orthorhombic Ca2O4V(0 1 0) slab in Pbam, 4.6 Å thin film
functional: PBEsol
electron affinity: 1.7 eV